AlN, Al-site B paired with N-site O (BAl–ON), charge state -1 | DFT (r2SCAN) | Bader charge of N (mean over 2 atoms 4.3 Å from the defect's centre) -2.40 e | Bader charge of N (one atom 4.4 Å from the defect's centre) -2.41 e | Bader charge of Al (one atom 4.8 Å from the defect's centre) 2.40 e | Bader charge of N (one atom 5.2 Å from the defect's centre) -2.39 e | Bader charge of Al (one atom 6.0 Å from the defect's centre) 2.40 e
β-Si₃N₄ (0001) facet functionalized with NH₂ at 6.0/nm² and NH at 6.0/nm², surface N atom (bonded to 2 H and Si, and to Zr of the adsorbate; 0.1 Å above the adsorbate-free surface's top heavy atom) beside the adsorbed product of the step N-Zr(NMe2)3* + NH3 → N-Zr(NH2)(NMe2)2* + HNMe2 (earlier: Zr(NMe2)4 binds at N-H and loses NMe2 as HNMe2), 0.67 nm⁻² coverage | r2SCAN on r2SCAN+rVV10 geometries (remark: the product may have lower forms) | Bader charge of N (ground state) -1.61 e | Bader charge of N (with the core hole, counting its charge) -1.44 e